Simulation summary

| compound | system | method | remark | binding energy (positive if bound) relative to interstitial H 4.2 Å into the amorphous HfO2 (Fermi level at mid-gap of Si) [eV] | binding energy (positive if bound) relative to interstitial H 4.2 Å into the amorphous HfO2 (Fermi level at the CBM of Si) [eV] |
|---|---|---|---|---|---|
| O vacancy with added H near the interface of La-doped HfO2/SiO2 on Si(001) | 0.2 Å into the amorphous HfO2 from interface 2, the first interface of SiO2 with HfO2 | r2SCAN | one site in one model; includes a wider rearrangement of the stack; a lower structure may be missing; not checked against measurements | 0.02 | 0.52 |